| Formula | Symmetry | Case | Method | Remark | Result |
|---|---|---|---|---|---|
| TiNbCAs | P-3m1, no. 164 | neutral Nb on the As site, 32 atoms/cell | rev-vdW-DF2 | - | DOS near E_F (about ±0.4 eV) 0.389 states/eV per atom |
| Ba2Ga3Ge | P6/mmm, no. 191 | - | HISS+SOC | - | DOS near E_F (about ±0.4 eV) 0.334 states/eV per atom; formation energy referenced to the P6/mmm phases of BaGa2 and BaGe2 -86.15 meV/atom |
| TlIrCrO6 | P312, no. 149 | neutral interstitial Cu atom, 27 atoms/cell | GGA-PBEsol | doubtful | DOS near E_F (about ±0.4 eV) 0.564 states/eV per atom; near-E_F spin polarization 42.32 %; net μ_spin per cell 1.153 Bohr magnetons; largest on-site spin moment 1.603 Bohr magnetons |
| SnGe11 | Pmm2, no. 25 | neutral Ge vacancy (site 2 of 7), 24 atoms/cell | GFN1-xTB (tight binding) | - | DOS near E_F (about ±0.4 eV) 0.337 states/eV per atom |
| TaW3Se8 | Imm2, no. 44 | - | vdW-DF2 | - | DOS near E_F (about ±0.4 eV) 0.298 states/eV per atom |
| Y6C2N | C2/m | neutral C-on-N antisite, 36-atom cell | GGA-PBEsol | - | DOS near E_F (about ±0.4 eV) 0.812 states/eV per atom |
| Ti5Ge3N | P63/mcm, no. 193 | C substitutional on N, substitution level 1/4 | r2SCAN+SOC | - | DOS near E_F (about ±0.4 eV) 0.547 states/eV per atom |
| Ti4C3Bi | P63/mmc, no. 194 | As substitutional on Bi, As doping level: 25% | v2-sregTM | - | DOS near E_F (about ±0.4 eV) 0.449 states/eV per atom |
| Au4AgZn2Al | R-3m, no. 166 | neutral Zn on the Ag site, 32 atoms/cell | GGA-PBEsol | - | DOS near E_F (about ±0.4 eV) 0.264 states/eV per atom |
| PtAu7 | Fm-3m, no. 225 | neutral Au vacancy (next to 10 Au and 2 Pt), 32 atoms/cell | r2SCAN+SOC | - | DOS near E_F (about ±0.4 eV) 0.306 states/eV per atom |
| In6NPSb4 | Pmm2, no. 25 | neutral In vacancy (next to 1 N), 24 atoms/cell | LDA | - | DOS near E_F (about ±0.4 eV) 0.376 states/eV per atom |
| Ti2CuSn | P4/mmm, no. 123 | Pt substitutional on Cu, substitution level 1/8 | HSE12s | - | DOS near E_F (about ±0.4 eV) 0.727 states/eV per atom |
| Ca2PtGe2 | C2/m, no. 12 | - | rMS-RPBEl | - | DOS near E_F (about ±0.4 eV) 0.406 states/eV per atom |
| ZrTi2N3 | P-3m1 | O substituting for N (site 4 of 4), 1 in 24 | LDA | - | DOS near E_F (about ±0.4 eV) 0.383 states/eV per atom |
| Mo2CoAl9 | P1, no. 1 | neutral Al vacancy (site 1 of 5), 36 atoms/cell | r2SCAN+rVV10 | - | DOS near E_F (about ±0.4 eV) 0.471 states/eV per atom |
| Ir4Ni | R-3m, no. 166 | - | LDA | - | DOS near E_F (about ±0.4 eV) 1.179 states/eV per atom |